hcp Ru(11-20) substrate with a thin melt-and-quench Al2O3 coating, layer areal density 50 atoms/nm², average of 2 samples, 80 Å² in-plane cell
functional: DFT-r2SCAN
remark: a learned potential made the layer
mean Ru-Al nearest-neighbour distance for bonds between added atoms and the substrate: 2.85 Å
mean Ru-O nearest-neighbour distance for bonds between added atoms and the substrate: 2.08 Å